| Crystal | Symmetry | Case | Theory | Remark | Formation energy [eV] |
|---|---|---|---|---|---|
| ordered Mg₀.₅Hg₀.₅Se₀.₅Te₀.₅ | #156 | neutral Se_Te center, vs. pure elements, 36 atoms/cell | PBEsol | - | -0.6 |
| Al8C3N4 | R-3m | neutral N vacancy (site 2 of 2), 45-atom cell, from the pure elements | PBE | doubtful: it includes the strain energy of another functional's geometry | 4.5 |
| Nb2CP | P63/mmc | neutral P-on-C antisite, 32-atom cell, from the pure elements | PBEsol | - | 1.0 |
| Ca1 Ga4 O7 | #15 | neutral V_Ga center (site 2 of 2), vs. pure elements, 24 atoms/cell | PBEsol+D3(BJ) | doubtful: it includes the strain energy of another functional's geometry | 10.0 |
| ordered In₀.₂₅Ga₀.₇₅Se | #156 | neutral V_Se center (site 2 of 4), vs. pure elements, 32 atoms/cell | LDA | - | 3.1 |
| Sb2SeTe2 | P1 | neutral Se vacancy (6-fold site), 30-atom cell, from the pure elements | PBE+D3(BJ) | - | 1.9 |
| ordered PbZr₀.₅Ti₀.₅O₃ | #6 | neutral V_O center (next to 2 Zr), vs. pure elements, 30 atoms/cell | PBEsol | - | 5.2 |
| sodium hydride | #139 | neutral V_Na center, +0.5% biaxial (001) strain, 32-atom supercell, H-rich conditions | r2SCAN+rVV10 | doubtful: it includes the strain energy of another functional's geometry | 2.9 |